CuCrP2Se6 (space group C2) by HSE -> calculated band gap energy E_g of the free-standing monolayer 1.75 eV
Be1 Cd2 O3 (space group Cmc2₁, orthorhombic), Li_Cd by r2SCAN with HSE06 band edges -> zero-phonon line for electron capture in charge state 0 1.44 eV, reorganization energy for electron capture by the q = 0 defect 0.85 eV, mean phonon energy of the q → q − 1 electron-capture transition with q = 0 67 meV, lower bound to the Huang-Rhys S factor for electron capture at a centre in charge state 0 12.7, classical nonradiative multiphonon (NMP) barrier for electron capture in charge state 0 0.10 eV
Ag1 As1 Ba1 (space group P6₃/mmc, hexagonal), Agᵢ, in the growth that favours it most by r2SCAN+rVV10 with HSE06 band edges (remark: further charges may be stable) -> defect formation energy ΔH_D,q (q = +1, E_F = E_V) 2.02 eV, defect formation energy ΔH_D,q (q = 0, E_F = E_V) 2.47 eV, defect formation energy ΔH_D,q (q = -1, E_F = E_V) 2.81 eV, defect formation energy ΔH_D,q (q = -2, E_F = E_V) 3.92 eV
Ga2SiS (space group I-42d), S vacancy by DD-RSH-CAM (remark: further charges may be stable) -> charge-state transition level (+2/0) referenced to the VBM 0.57 eV, charge-state transition level (+2/0) under the CBM 1.55 eV, charge-state transition level (0/-2) referenced to the VBM 1.27 eV, charge-state transition level (0/-2) under the CBM 0.86 eV
Fe1 Pt1 Sb2 Ti2 (space group I4̄2d, tetragonal), V_Ti, in the growth that favours it most by r2SCAN with HSE06 band edges (remark: further charges may be stable) -> formation energy ΔE_f with the Fermi level at the center of the bandgap 1.08 eV
Bi₂Pt₂O₇ pyrochlore, Bi_Pt by HSE -> charge-state transition level (+1/0) referenced to the VBM 0.84 eV, charge-state transition level (+1/0) under the CBM 1.25 eV, charge-state transition level (0/-1) referenced to the VBM 0.87 eV, charge-state transition level (0/-1) under the CBM 1.22 eV
Al5C3N (space group P63mc), N vacancy, in the growth that favours it most by r2SCAN with HSE06 band edges (remark: further charges may be stable) -> defect formation energy ΔH_D,q (q = +1, E_F = E_V) 0.43 eV
Ga2 La1 Ni1(001) slab (space group Cmmm, orthorhombic), outermost layer a half-occupied layer of La₂Ga, subsurface Ni₂Ga₃ by r²SCAN -> mean of the two principal surface stresses (tension positive) 1.2 N/m
GaAlF6 (space group R-3), (01-12) surface, ending in F over 2 F by r²SCAN -> vertical relaxation of surface fluorine (negative towards the centre of the slab) 0.01 Å
La1 O6 Pt1 Sr2(010) slab (space group P2₁/c, monoclinic), outermost layer O, subsurface O and Sr by r²SCAN -> sphere-integrated magnetic moment of the topmost platinum atoms 0.32 μ_B
Pb1 Se1(001) slab (space group Cmcm, orthorhombic), outermost layer Pb1 Se1, subsurface Pb1 Se1, from the bulk band edges by r2SCAN+rVV10 -> valence band maximum below the vacuum level 4.9 eV
Ge3 Si1(001) slab (space group P4̄m2, tetragonal), outermost layer Ge, subsurface Ge and Si, from the bulk band edges by r²SCAN -> valence band maximum below the vacuum level 4.7 eV
Be1 Mg1 Se2 (space group I4̄2d, tetragonal), V_Mg by HSE -> charge-state transition level (0/-1) referenced to the VBM 1.30 eV, charge-state transition level (0/-1) under the CBM 2.35 eV, charge-state transition level (-1/-2) referenced to the VBM 1.33 eV, charge-state transition level (-1/-2) under the CBM 2.31 eV
monoclinic Ga₂O₃, Si_Ga-Hᵢ associate by PBE0 -> binding energy of the complex (energy cost of separating the pair) for (Si_Ga-Hᵢ)[+2] formed from Si_Ga[+1] + Hᵢ[+1] -0.30 eV
NaPO3NH3 (space group P63) by r2SCAN with HSE06 band edges (remark: only lower bounds) -> p-type pinning level above the valence band edge 2.12 eV, n-type doping limit below the CBM 2.43 eV
B-Ta₂O₅ (space group C2/c, monoclinic), Er_Ta by r2SCAN with HSE06 band edges (remark: further charges may be stable) -> zero-phonon line for electron capture in charge state -1 3.51 eV, reorganization energy for electron capture by the q = -1 defect 1.32 eV, mean phonon energy of the q → q − 1 electron-capture transition with q = -1 52 meV, lower bound to the Huang-Rhys S factor for electron capture at a centre in charge state -1 25.2, classical nonradiative multiphonon (NMP) barrier for electron capture in charge state -1 0.91 eV, photoluminescence peak energy for radiative recombination of a conduction-band electron with the defect in charge state -1 2.19 eV
Se8 V3 W1 (space group Cm, monoclinic) by r2SCAN+rVV10 -> E_exfol 22.3 meV/Å^2, E_exf per atom 71 meV atom⁻¹, ionization potential (IP) of the isolated layer 5.85 eV
Bi1 F3(010) slab (space group Pnma, orthorhombic), outermost layer F, subsurface BiF, from the bulk band edges by r²SCAN -> electron affinity (EA) 3.4 eV
N1 O1 Zr4(110) slab (space group I4₁md, tetragonal), outermost layer a half-occupied layer of ON, subsurface 2 Zr by r²SCAN -> mean of the two principal surface stresses (tension positive) 1.7 N/m
S3 Tl4(110) slab (space group P2₁/c, monoclinic), outermost layer 3 Tl, subsurface TlS₂, from the bulk band edges by r2SCAN+rVV10 -> electron affinity (EA) 3.6 eV
Ba1 Ge1 O3 (space group P2₁2₁2₁, orthorhombic), V_Ba[0], Ba-rich by r²SCAN -> formation energy E_f 11.1 eV
Ba1 Ga2 Ge2 O8 (space group P2₁/c, monoclinic), Sb_Ge, site 4e at 0.44 0.7 0.07 by r2SCAN with HSE06 band edges -> number of unpaired spins in charge state +1 0.00, number of unpaired spins in charge state 0 1, number of unpaired spins in charge state -1 0.00
sulvanite-type Cu₃VSe₄(111) slab, outermost layer V, subsurface 3 Se, from the bulk band edges by HSE -> electron affinity (EA) 2.7 eV
RbUO3Cl (space group P21/m), (001) surface, ending in Cl over RbO by r²SCAN -> calculated band gap at the surface 2.10 eV
4H-SiC (space group P6₃mc, hexagonal), Si_C-Hᵢ associate by HSE -> binding energy of the complex (energy cost of separating the pair) for p-type limit, E_F = E_v 0.15 eV, binding energy of the complex (energy cost of separating the pair) for E_F = E_v + E_g/2 0.45 eV, binding energy of the complex (energy cost of separating the pair) for n-type limit, E_F = E_c 0.29 eV, binding energy of the complex (energy cost of separating the pair) for neutral defects 0.67 eV
ZnSiₓGe₁₋ₓN₂ (x = 0.5) (space group Pna2₁, orthorhombic), random-alloy phase by HSE -> calculated band-gap energy 4.1 eV
O4 Sn1 Zn2 (space group P4₁22, tetragonal), V_Zn[0], site 4a at 0 0.22 0, Zn-rich by r²SCAN -> defect formation energy without geometry optimisation 6.92 eV, change in total magnetic moment 2 μ_B
Mn12 P7 Sm2(213̄0) slab (space group P6̄, hexagonal), outermost layer Mn, subsurface MnP, Mn, P, Mn, MnP, Mn, Mn and SmMnP by r²SCAN -> vacuum work function 3.7 eV
Cs2 F6 Fe1 K1(100) slab (space group Fm3̄m, cubic), outermost layer a half-occupied layer of Cs, subsurface F by r2SCAN+U -> vertical relaxation of surface cesium (negative towards the centre of the slab) -0.30 Å
BaSiO3 (space group P212121), Ba vacancy by r2SCAN with HSE06 band edges (remark: further charges may be stable) -> zero-phonon line for electron capture in charge state -1 4.43 eV, reorganization energy for electron capture by the q = -1 defect 1.44 eV, mean phonon energy of the q → q − 1 electron-capture transition with q = -1 71 meV, classical nonradiative multiphonon (NMP) barrier for electron capture in charge state -1 1.55 eV, photoluminescence peak energy for radiative recombination of a conduction-band electron with the defect in charge state -1 2.99 eV, emission bandwidth at 300 K for electron capture by a center of charge -1 0.80 eV
Cu3 Ga1 In2 Se6 (space group C2, monoclinic), V_Cu, site 2a at 0 0 0, in the growth that favours it most by r2SCAN with HSE06 band edges -> formation energy ΔE_f with the Fermi level at the center of the bandgap -0.01 eV
Ge2 Ni2 U1(101) slab (space group I4/mmm, tetragonal), outermost layer a half-occupied layer of U, subsurface Ni by r²SCAN -> sphere-integrated magnetic moment of the topmost uranium atoms 2.44 μ_B